Computed values

ordered Mg₀.₈Zn₀.₂O (C2/m) by NEVPT2 -> Ni²⁺ ³T_2 absorption band energy 1.144 eV, Ni²⁺ ³A_2 → ³T_1(F) transition energy 1.92 eV, energy of the ³T_1(³P) absorption band of Ni²⁺ 3.47 eV
Tl₂Zn₃F₈ (R-3m), ion: Ni2+, site: Zn by NEVPT2 -> Ni²⁺ ³T_2 absorption band energy 0.96 eV, Ni²⁺ ³A_2 → ³T_1(F) transition energy 1.66 eV, energy of the ³T_1(³P) absorption band of Ni²⁺ 3.32 eV